compound  space group  method  result
cubic MoN4Ti3  Pm-3m  r2SCAN  principal component of the electric field gradient at the titanium site -1.07 ×10²¹ V/m²; EFG asymmetry parameter η at the Ti site 0.00; magnitude of e²qQ/h at the Ti site 6.41 MHz; maximum titanium nuclear quadrupole resonance (NQR) frequency 1.37 MHz; principal component of the electric field gradient at the molybdenum site 0.00 ×10²¹ V/m²
orthorhombic BaGd2S4  Pnma  r2SCAN+rVV10  principal component of the electric field gradient at the barium site -2.81 ×10²¹ V/m²; EFG asymmetry parameter η at the Ba site 0.95; magnitude of e²qQ/h at the Ba site 16.0 MHz; maximum barium nuclear quadrupole resonance (NQR) frequency 9.14 MHz
TlPuSn2I8  P2/m  r2SCAN+U  principal component of the electric field gradient at the thallium site 5.08 ×10²¹ V/m²; EFG asymmetry parameter η at the Tl site 0.77; principal component of the electric field gradient at the tin site -3.08 ×10²¹ V/m²; EFG asymmetry parameter η at the Sn site 0.50
orthorhombic Al2Mn  Cmcm  r2SCAN  principal component of the electric field gradient at the manganese site -3.32 ×10²¹ V/m²; EFG asymmetry parameter η at the Mn site 0.35; magnitude of e²qQ/h at the Mn site 26.5 MHz; maximum manganese nuclear quadrupole resonance (NQR) frequency 7.77 MHz
rhombohedral Au4In3La  R-3m  r2SCAN  principal component of the electric field gradient at the lanthanum site 3.84 ×10²¹ V/m²; EFG asymmetry parameter η at the La site 0.00; magnitude of e²qQ/h at the La site 19.1 MHz; maximum lanthanum nuclear quadrupole resonance (NQR) frequency 4.10 MHz
monoclinic Fr3S3Y  C2/m  r2SCAN+rVV10  principal component of the electric field gradient at the yttrium site 7.91 ×10²¹ V/m²; EFG asymmetry parameter η at the Y site 0.38
cubic CN7Ti8  Fm-3m  r2SCAN  principal component of the electric field gradient at the carbon site 0.00 ×10²¹ V/m²
SrCa2MgNi  P4/mmm  r2SCAN  principal component of the electric field gradient at the strontium site -0.73 ×10²¹ V/m²; EFG asymmetry parameter η at the Sr site 0.00; magnitude of e²qQ/h at the Sr site 5.39 MHz; maximum strontium nuclear quadrupole resonance (NQR) frequency 0.898 MHz; principal component of the electric field gradient at the calcium site -3.29 ×10²¹ V/m²; EFG asymmetry parameter η at the Ca site 0.11